r2SCAN+rVV10 predicts that a surface O atom (bonded to Si, and to Sb of the adsorbate; 0.4 Å below the adsorbate-free surface's top heavy atom) beside the adsorbed product of the step O-SbCl2* + H2O → O-SbCl(OH)* + HCl (earlier: SbCl3 binds at O-H and loses Cl as HCl) on α-cristobalite SiO₂(101) surface with 4.9 single silanol groups per nm² (coverage = 0.61/nm2) (remark: the product may have lower forms) has a bond length O-Si of 1.61 Å and a bond length O-Sb (to the adsorbate) of 1.94 Å.